compound & space group & system & method & remark & result \\
\hline
Pd2ZnIn & P4/mmm & neutral In-on-Pd antisite, 32-atom cell & r2SCAN & - & density of states N(E) averaged over approximately E$_{F}$ ± 0.4 eV 0.334 states/eV per atom \\
hexagonal Pd$_{2}$Ge & - & - & optB86b-vdW & - & density of states N(E) averaged over approximately E$_{F}$ ± 0.4 eV 0.245 states/eV per atom \\
Pd$_{5}$Ti$_{3}$ & P4/mmm & point defect Ir$_\text{Ti}$ (next to 9 Pd and 5 Ti), 1/12 substitution & optB88-vdW & - & density of states N(E) averaged over approximately E$_{F}$ ± 0.4 eV 0.704 states/eV per atom \\
PdPt$_{6}$Mo & P4/mmm & neutral point defect Pd$_\text{Mo}$, supercell size: 32 atoms & PBEsol & - & density of states N(E) averaged over approximately E$_{F}$ ± 0.4 eV 1.065 states/eV per atom \\
Ga$_{2}$Au$_{2}$Co & P3m1 & - & HISS & - & density of states N(E) averaged over approximately E$_{F}$ ± 0.4 eV 0.228 states/eV per atom; DOS spin polarization near E$_{F}$ -6.18 %; maximum local spin moment 1.986 Bohr magnetons \\
Ti$_{4}$HfC$_{2}$N$_{3}$ & R3m & point defect Zr$_\text{Ti}$ (site 3 of 4), 1/16 substitution & HSE06 & - & density of states N(E) averaged over approximately E$_{F}$ ± 0.4 eV 0.258 states/eV per atom \\
Zn$_{3}$BaP$_{3}$ & Pm$\bar{3}$n & - & r²SCAN+SOC & - & density of states N(E) averaged over approximately E$_{F}$ ± 0.4 eV 0.173 states/eV per atom \\
InCu$_{2}$Au & I$\bar{4}$m2 & neutral point defect v$_\text{Au}$, supercell size: 36 atoms & r2SCAN & - & density of states N(E) averaged over approximately E$_{F}$ ± 0.4 eV 0.293 states/eV per atom \\
Pd6Ag2Ge & P-62m & neutral Ag vacancy, 27-atom cell & PBEsol & - & density of states N(E) averaged over approximately E$_{F}$ ± 0.4 eV 0.672 states/eV per atom \\
B20 PtAl & P213 & Cr substituting for Pt, 1 in 32 & PBEsol & - & density of states N(E) averaged over approximately E$_{F}$ ± 0.4 eV 0.196 states/eV per atom; DOS spin polarization near E$_{F}$ -0.16 %; net magnetic moment of the simulation cell (spin only) 4.489 Bohr magnetons; maximum local spin moment 3.306 Bohr magnetons \\
In$_{3}$Sr$_{7}$O$_{2}$ & P2/m & point defect Bi$_\text{In}$ (next to 2 In and 10 Sr), 1/6 substitution & r2SCAN & - & density of states N(E) averaged over approximately E$_{F}$ ± 0.4 eV 0.387 states/eV per atom \\
Pt$_{2}$Ta$_{2}$ZrSe$_{10}$ & P3m1 & - & rev-vdW-DF2 & - & density of states N(E) averaged over approximately E$_{F}$ ± 0.4 eV 0.322 states/eV per atom \\
AlZr$_{3}$C$_{2}$ MAX phase & - & - & HISS & - & density of states N(E) averaged over approximately E$_{F}$ ± 0.4 eV 0.207 states/eV per atom \\
Ti$_{4}$O$_{5}$ & I4/m & point defect Sb$_\text{Ti}$, 1/16 substitution & r²SCAN+SOC & - & density of states N(E) averaged over approximately E$_{F}$ ± 0.4 eV 0.423 states/eV per atom \\
ordered Cs0.5Rb0.5CdSb & P4mm & - & r2SCAN & - & density of states N(E) averaged over approximately E$_{F}$ ± 0.4 eV 0.109 states/eV per atom \\
NbTa$_{2}$N$_{3}$ & P$\bar{6}$ & point defect Pb$_\text{Nb}$, 1/6 substitution & r2SCAN & - & density of states N(E) averaged over approximately E$_{F}$ ± 0.4 eV 0.172 states/eV per atom \\
Cu7P & Fm-3m & neutral P vacancy, 32-atom cell & PBEsol & - & density of states N(E) averaged over approximately E$_{F}$ ± 0.4 eV 0.319 states/eV per atom \\
ordered MoSe$_{1.5}$Te$_{0.5}$ & Pm & - & optB86b-vdW & - & density of states N(E) averaged over approximately E$_{F}$ ± 0.4 eV 0.315 states/eV per atom \\
Pd$_{3}$Ca$_{2}$Si & R$\bar{3}$m & - & r²SCAN+SOC & - & density of states N(E) averaged over approximately E$_{F}$ ± 0.4 eV 0.342 states/eV per atom \\
Nb3B4 & Immm & - & r2SCAN & - & density of states N(E) averaged over approximately E$_{F}$ ± 0.4 eV 0.286 states/eV per atom \\
TiTa$_{2}$HfO$_{8}$ & Cm & point defect F$_\text{O}$ (site 4 of 8), 1/24 substitution & optB88-vdW & - & density of states N(E) averaged over approximately E$_{F}$ ± 0.4 eV 0.198 states/eV per atom \\
NiSc$_{2}$Mg & P4/mmm & neutral point defect H$_\text{i}$, supercell size: 32 atoms & HISS & - & density of states N(E) averaged over approximately E$_{F}$ ± 0.4 eV 0.491 states/eV per atom \\
rhombohedral NiLaO$_{3}$ & - & point defect Ca$_\text{Ni}$, 1/8 substitution & PBEsol & - & density of states N(E) averaged over approximately E$_{F}$ ± 0.4 eV 0.359 states/eV per atom; net magnetic moment of the simulation cell (spin only) 0.000 Bohr magnetons; maximum local spin moment 0.000 Bohr magnetons \\
W$_{3}$TaS$_{5}$Te$_{3}$ & Pm & point defect Se$_\text{S}$ (site 2 of 5), 1/10 substitution & optB88-vdW & - & density of states N(E) averaged over approximately E$_{F}$ ± 0.4 eV 0.325 states/eV per atom \\
Zn$_{4}$Pt$_{5}$Zr & P4/mmm & neutral point defect v$_\text{Pt}$ (site 2 of 3), supercell size: 40 atoms & PBEsol & - & density of states N(E) averaged over approximately E$_{F}$ ± 0.4 eV 0.366 states/eV per atom \\
Sc$_{5}$Ge$_{2}$Te$_{2}$ & Cmce & - & r²SCAN+D3(BJ) & - & density of states N(E) averaged over approximately E$_{F}$ ± 0.4 eV 0.772 states/eV per atom \\
Co$_{2}$Y$_{7}$Te$_{2}$ & Imm2 & - & LDA & - & density of states N(E) averaged over approximately E$_{F}$ ± 0.4 eV 0.937 states/eV per atom \\
dititanium carbide (Ti$_{2}$C) & I4$_{1}$/amd & point defect Si$_\text{C}$, 1/8 substitution & HSE12s & - & density of states N(E) averaged over approximately E$_{F}$ ± 0.4 eV 0.401 states/eV per atom \\
SnNiSb & Pmn2$_{1}$ & - & BEEF-vdW & - & density of states N(E) averaged over approximately E$_{F}$ ± 0.4 eV 0.409 states/eV per atom \\
Rh$_{5}$W & P$\bar{6}$2m & - & r2SCAN & - & density of states N(E) averaged over approximately E$_{F}$ ± 0.4 eV 0.995 states/eV per atom \\
Ga$_{4}$AuPd$_{3}$Ca$_{2}$ & C222 & point defect Sn$_\text{Ga}$ (site 2 of 3), 1/12 substitution & OFR2 & doubtful: the cells may differ in a second way, such as a distortion that only some of them made, so their differences needn't come from the stated change & density of states N(E) averaged over approximately E$_{F}$ ± 0.4 eV 0.495 states/eV per atom \\
purple plague (AuAl2) & Fm-3m & Nb substituting for Au, 1 in 8 & r²SCAN+rVV10 & - & density of states N(E) averaged over approximately E$_{F}$ ± 0.4 eV 0.290 states/eV per atom \\